Computed values

We ran rev-vdW-DF2//r2SCAN+rVV10 on HfCp(NMe2)3 adsorbed on fluorinated anatase TiO2(101), with 5.2 terminal F and 5.2 bridging F per nm² (non-dissociative adsorption, θ = 0.86 nm⁻²) (remark: not checked against measurements; the gap nearly closes, so it's sensitive to the cell and method) and found that its adsorption energy (negative if bound) is -1.47 eV.